Computed values

With DFT (PBEsol), we obtain for tetragonal La2ZnN2 in I4/mmm, No. 139 (at the lattice parameters of MgLa2N2) a ρλ along the c-axis of 13.80 10⁻¹⁶ Ω m². Calculations on tetragonal Al3Zn2Nb in P4/mmm, No. 123 with DFT (PBEsol) yield a ρλ along the c-axis of 13.11 10⁻¹⁶ Ω m². With DFT (PBEsol), we obtain for tetragonal RhCaGeSi2 in I4mm, No. 107 (at the lattice parameters of SrRhGeSi2) a ρλ along the c-axis of 15.04 10⁻¹⁶ Ω m². With r2SCAN meta-GGA, we obtain for tetragonal Mg2Ge in P4/nmm, No. 129 a ρλ along the c-axis of 39.08 10⁻¹⁶ Ω m².